First-principles data

At the r2SCAN+SOC level, a neutral In-on-Rh antisite defect in YRhInGa4 (P4/mmm) (28-atom supercell, elemental reference states) shows a formation energy of 3.6 eV. At the LDA+U level, Mg5VO6 (C2/m) (remark: doubtful) shows a hole mass (harmonic mean over directions) of 5.162 m_e. At the DFT (PBEsol) level, the NbVC(010) surface (C2/m) (4.5 Å thin film) shows a surface energy of 3.2 J/m². According to vdW-DF2, Ta2Mo3S5Se5 (P1) has a density of states within about 0.4 eV of the Fermi level of 0.419 states/eV per atom. At the rev-vdW-DF2 level, Y2Au2Bi (P4/mbm) (remark: doubtful: it includes the strain energy of another functional's geometry) shows a formation energy of -0.9 eV per atom. According to r2SCAN meta-GGA, the LuBiO4(100) surface (P2_1/c) (7.6 Å thin film) has an ionization energy of 5.9 eV. At the PET-OMAD-S+D3(BJ) (machine-learned potential) level, a neutral Si-on-Ge antisite defect (site 2 of 2) in ZrGe2Si3N8 (Cc) (28-atom supercell, elemental reference states) shows a formation energy of -2.5 eV. According to r2SCAN meta-GGA, the Mg3Y3Pd2Au(10-10) surface (P-62m) (6.4 Å thin film) has a mean distance to the nearest neighbour of 2.786 Å, a distance between the film's outermost nuclei of 4.958 Å and a shortest distance between two atoms of 2.716 Å. According to r2SCAN meta-GGA, Ge-site As (site 1 of 3) in La2Pt3HfGe4 (C222) (1-in-12 replacement) has a substitution energy of 0.1 eV. According to DFT (PBEsol), a neutral P-on-Pd antisite defect (4-fold site) in La2Pd4P3 (C2) (36-atom simulation cell) has a density of states within about 0.4 eV of the Fermi level of 0.320 states/eV per atom. According to r2SCAN meta-GGA, a neutral vacant Ti site (site 1 of 3) in Ti5O (C2/c) (36-atom simulation cell) has a density of states within about 0.4 eV of the Fermi level of 0.831 states/eV per atom. According to r2SCAN meta-GGA, Al-site Sn in silver aluminum diselenide (P-4m2) (1-in-8 replacement) has a lattice constant a of 3.996 Å, a lattice constant c of 6.315 Å, a mean distance from the doped site to its 4 nearest neighbours of 2.728 Å and a change in volume per atom of 2.538 %.